{"compound": "SrMgCdAs2O8", "space_group": "R3, #146", "method": "GGA-PBEsol", "formation energy [eV/atom]": -1.87}
{"compound": "BaAu2Al3", "space_group": "P6/mmm", "method": "GGA-PBEsol", "ρ0λ within the basal plane [10⁻¹⁶ Ω m²]": 14.20, "c-axis resistivity–mean free path product [10⁻¹⁶ Ω m²]": 12.27, "Poisson's ratio (Hill)": 0.287, "polycrystalline P-wave velocity [km s⁻¹]": 4.119, "transverse wave speed cT in a polycrystalline solid [km s⁻¹]": 2.251, "elastic Debye temperature θD [K]": 272.1}
{"compound": "Mg2Zn5S7", "space_group": "R3m, #160", "system": "on the lattice of Mg2Cd5S7", "method": "r²SCAN", "lowest q = 0 optical phonon frequency ν_opt (minus sign if imaginary) [1/cm]": 33.93}
{"compound": "Hf2ZrTiO8", "space_group": "Cmm2", "method": "r2SCAN+D3(BJ)-ATM", "formation energy [eV/atom]": -3.63}
{"compound": "SrCa3Sn2O8", "space_group": "Pm, #6", "method": "GGA-PBEsol", "lowest q = 0 optical phonon frequency ν_opt (minus sign if imaginary) [1/cm]": 100.8}
{"compound": "ScAlN2", "space_group": "R3m", "system": "at 3 GPa", "method": "TPSS", "V/N [A^3/atom]": 12.4}
{"compound": "ZrTi2Te6", "space_group": "P-31m, #162", "method": "BEEF-vdW", "V/N [A^3/atom]": 29.7}
{"compound": "Co2SnSi2", "space_group": "P-3m1, #164", "system": "on the lattice of Co2AlSi2", "method": "LDA", "density of states N(E) averaged over approximately EF ± 0.2 eV [states/eV per atom]": 0.345}
{"compound": "Al4SiGe3O14", "space_group": "R-3m, #166", "method": "GGA-PBEsol", "remark": "without LO-TO splitting", "top zone-centre optical mode [1/cm]": 983}
{"compound": "La2ZrScGe2", "space_group": "Immm, #71", "system": "at 2 GPa", "method": "GGA-PBEsol", "remark": "without LO-TO splitting", "top zone-centre optical mode [1/cm]": 248}
{"compound": "GaAlB2N4", "space_group": "R3m, #160", "method": "LDA", "calculated minimum direct band gap [eV]": 3.812}
{"compound": "Y4Au3Cd", "space_group": "P4/mmm, #123", "method": "HSE", "remark": "without LO-TO splitting", "top zone-centre optical mode [1/cm]": 174}